* W (110), bare, reaction Hf(MeCp)2Me(OMe) → C14H19HfO* + H* (by C-H scission; Hf(MeCp)2Me(OMe) = methoxo(methyl)bis(methylcyclopentadienyl)hafnium) at a full inhibitor layer of butanal (bound by butanal → C4H7O* + ½ H2; 4.0 per nm²), less one molecule per cell,, 1.48 nm² supercell, gas pressure 10 Pa: transition-state theory on optB88-vdW//r2SCAN+rVV10 (remark: not checked against measurements; assumes that the H is carried off; with estimated vibrations) log10 of the net rate per site in s⁻¹, ignoring competing reactions (150 °C) -3.0, log10 of the net rate per site in s⁻¹, ignoring competing reactions (250 °C) -3.1, log10 of the net rate per site in s⁻¹, ignoring competing reactions (350 °C) -3.3
* Mo (110), bare, reaction MoO2(acac)2 → MoO(acac)2* + O* (MoO2(acac)2 = bis(acetylacetonato)dioxomolybdenum), 1.54 nm² supercell, gas pressure 10 Pa: transition-state theory on rev-vdW-DF2//r2SCAN+rVV10 (remark: this method missed its lab check on sticking probabilities; a higher saddle may lie on the way; a lower path may exist; a structure isn't fully relaxed; an unconfirmed saddle; other bonds change too; the adsorbed molecule has a nearly broken bond; with estimated vibrations) log10 of the net rate per site in s⁻¹, ignoring competing reactions (150 °C) 4.2, log10 of the net rate per site in s⁻¹, ignoring competing reactions (250 °C) 4.1, log10 of the net rate per site in s⁻¹, ignoring competing reactions (350 °C) 4.1, log10 of the net rate per site in s⁻¹, ignoring competing reactions (450 °C) 4.0
* OH-terminated amorphous HfO<sub>2</sub> (6.7 OH nm⁻²), reaction O-H* + HfCp(NMe2)3 → O-Hf(C5H5)(NMe2)2* + HNMe2 (HfCp(NMe2)3 = (cyclopentadienyl)tris(dimethylamido)hafnium) at a full inhibitor layer of butylphosphonic acid (bound by BuPO3H2 + OH* → PC4H10O3* + H2O; 3.3 per nm²), less one molecule per cell,, 1.19 nm² supercell, gas pressure 10 Pa: transition-state theory on r2SCAN+rVV10 (remark: not checked against measurements; from a constrained structure, not a true saddle; one patch of a glass that a learned potential made; with estimated vibrations) log10 of the net rate per site in s⁻¹, ignoring competing reactions (150 °C) 4.1, log10 of the net rate per site in s⁻¹, ignoring competing reactions (250 °C) 2.6, log10 of the net rate per site in s⁻¹, ignoring competing reactions (350 °C) 1.0
* methylated a-SiO<sub>2</sub> representing SiOCH, with surface densities of 2.8 nm⁻² for Si-CH<sub>3</sub> and 1.4 nm⁻² for OH, reaction [C4H11O3Si]* + Ru(tmm)(CO)3 → [C4H11O3Si]Ru(tmm)(CO)2* + CO (Ru(tmm)(CO)3 = tricarbonyl(trimethylenemethane)ruthenium) at a full inhibitor layer of butyltrihydroxysilane (bound by Si(nBu)(OH)3 → SiC4H11O3* + H*; 2.8 per nm²), 1.45 nm² supercell, gas pressure 10 Pa: transition-state theory on ωB97M-V//r2SCAN+rVV10 (remark: not checked against measurements; an unconfirmed saddle; one patch of a glass that a learned potential made; the slab may have a lower form; with estimated vibrations) log10 of the net rate per site in s⁻¹, ignoring competing reactions (150 °C) -14.6, log10 of the net rate per site in s⁻¹, ignoring competing reactions (250 °C) -11.9, log10 of the net rate per site in s⁻¹, ignoring competing reactions (350 °C) -10.1
* Si(100)-(2×1) with H-Si-Si-H surface dimers (one H per dimer atom), reaction Si-H* + MoOF4 → Si-(MoOF4·H)*, 1.18 nm² supercell, gas pressure 10 Pa: transition-state theory on HSE06-D3(BJ)//r2SCAN+rVV10 (remark: r2SCAN+rVV10 missed its lab check on sticking probabilities; an electron probably moves on adsorption; its electronic state is in doubt; the product can fall back, so it assumes a further step that takes 1 s; with estimated vibrations) log10 of the net rate per site in s⁻¹, ignoring competing reactions (150 °C) -12.3, log10 of the net rate per site in s⁻¹, ignoring competing reactions (250 °C) -12.4, log10 of the net rate per site in s⁻¹, ignoring competing reactions (350 °C) -12.4, log10 of the net rate per site in s⁻¹, ignoring competing reactions (450 °C) -12.5
* amorphous Si3N4 with 4.3 NH2 and 4.3 NH per nm², reaction N-H* + Hf(NMe2)4 → N-Hf(NMe2)3* + HNMe2 (Hf(NMe2)4 = tetrakis(dimethylamido)hafnium) at a full inhibitor layer of CF3COOH (bound by CF3COOH + NH2* → C2O2F3* + NH3; 3.4 per nm²), less one molecule per cell,, 1.16 nm² cell, gas at 10 Pa: transition-state theory on rev-vdW-DF2//r2SCAN+rVV10 (remark: not checked against measurements; its edge-sharing tetrahedra may be unusually reactive; one patch of a glass that a learned potential made; the slab has a lower form; with estimated vibrations) log10 of the net rate per site in s⁻¹, ignoring competing reactions (150 °C) -8.7, log10 of the net rate per site in s⁻¹, ignoring competing reactions (250 °C) -8.2, log10 of the net rate per site in s⁻¹, ignoring competing reactions (350 °C) -7.8
* bare Ru(0001), reaction Ru(cymene)(chd) → C16H21Ru* + H* (by C-H scission; Ru(cymene)(chd) = (1,3-cyclohexadiene)(p-cymene)ruthenium) at a full inhibitor layer of acetic acid (bound by AcOH → C2H3O2* + ½ H2; 7.6 per nm²), less one molecule per cell,, 1.57 nm² cell, gas at 10 Pa: transition-state theory on optB88-vdW//r2SCAN+rVV10 (remark: not checked against measurements; assumes that the H is carried off; with estimated vibrations) log10 of the net rate per site in s⁻¹, ignoring competing reactions (150 °C) -13.7, log10 of the net rate per site in s⁻¹, ignoring competing reactions (250 °C) -11.6, log10 of the net rate per site in s⁻¹, ignoring competing reactions (350 °C) -10.2
* Cu (111), bare, reaction [C5H4N]* + RuCp2 → C5H5* + [C5H4N]Ru(C5H5)* (RuCp2 = bis(cyclopentadienyl)ruthenium) at a full inhibitor layer of pyridine (bound by pyridine → C5H4N* + ½ H2; 4.7 per nm²), 1.48 nm² supercell, gas pressure 10 Pa: transition-state theory on optB88-vdW//r2SCAN+rVV10 (remark: not checked against measurements; from a constrained structure, not a true saddle; the final products' energy is unknown; with estimated vibrations) log10 of the net rate per site in s⁻¹, ignoring competing reactions (150 °C) -66.1, log10 of the net rate per site in s⁻¹, ignoring competing reactions (250 °C) -53.4, log10 of the net rate per site in s⁻¹, ignoring competing reactions (350 °C) -44.8
* OH-terminated amorphous Al<sub>2</sub>O<sub>3</sub> (7.2 OH nm⁻²), reaction O-H* + MoCl5 → O-MoCl4* + HCl at a full inhibitor layer of 1,3-diisopropylimidazol-2-ylidene (bound by IiPr → IiPr*; 0.9 per nm²), 1.11 nm² supercell, gas pressure 10 Pa: transition-state theory on rev-vdW-DF2//r2SCAN+rVV10 (remark: not checked against measurements; one patch of a glass that a learned potential made; the slab has a lower form; with estimated vibrations) log10 of the net rate per site in s⁻¹, ignoring competing reactions (250 °C) 4.1, log10 of the net rate per site in s⁻¹, ignoring competing reactions (400 °C) 4.1, log10 of the net rate per site in s⁻¹, ignoring competing reactions (550 °C) 4.0
* OH-terminated amorphous Ta<sub>2</sub>O<sub>5</sub> (4.7 OH nm⁻²), reaction O-H* + Ru(EtCp)2 → O-Ru(EtCp)* + EtCpH (Ru(EtCp)2 = bis(ethylcyclopentadienyl)ruthenium) at a full inhibitor layer of acetic acid (bound by AcOH + OH* → C2H3O2* + H2O; 3.9 per nm²), less one molecule per cell,, 1.27 nm² supercell, gas pressure 10 Pa: transition-state theory on ωB97M-V//r2SCAN+rVV10 (remark: not checked against measurements; no saddle was found; one patch of a glass that a learned potential made; other bonds change too; the products lie above the transition state; the slab has a lower form; with estimated vibrations) log10 of the net rate per site in s⁻¹, ignoring competing reactions (150 °C) -15.5, log10 of the net rate per site in s⁻¹, ignoring competing reactions (250 °C) -9.2, log10 of the net rate per site in s⁻¹, ignoring competing reactions (350 °C) -6.8
* amorphous WO3 with 4.1 OH per nm² (a model of tungsten's native oxide), reaction O-H* + MoO2Cl2 → O-MoO2Cl* + HCl at a full inhibitor layer of acetic acid (bound by AcOH + OH* → C2H3O2* + H2O; 3.4 per nm²), 1.46 nm² cell, gas at 10 Pa: transition-state theory on ωB97M-V//r2SCAN+rVV10 (remark: not checked against measurements; an unconfirmed saddle; one patch of a glass that a learned potential made; with estimated vibrations) log10 of the net rate per site in s⁻¹, ignoring competing reactions (250 °C) -5.6, log10 of the net rate per site in s⁻¹, ignoring competing reactions (400 °C) -4.6, log10 of the net rate per site in s⁻¹, ignoring competing reactions (550 °C) -3.8
* bare TiN(100) slab, reaction Ru(tmm)(CO)3 → Ru(tmm)(CO)2* + CO* (Ru(tmm)(CO)3 = tricarbonyl(trimethylenemethane)ruthenium) at a full inhibitor layer of HCOOH (bound by HCOOH → CHO2* + ½ H2; 5.6 per nm²), 1.78 nm² supercell, gas pressure 10 Pa: transition-state theory on rev-vdW-DF2//r2SCAN+rVV10 (remark: not checked against measurements; a product has no bond to the surface, and might desorb; no saddle was found; the product can fall back, so it assumes a further step that takes 1 s; the products lie above the transition state; with estimated vibrations) log10 of the net rate per site in s⁻¹, ignoring competing reactions (150 °C) -29.3, log10 of the net rate per site in s⁻¹, ignoring competing reactions (250 °C) -26.3, log10 of the net rate per site in s⁻¹, ignoring competing reactions (350 °C) -24.2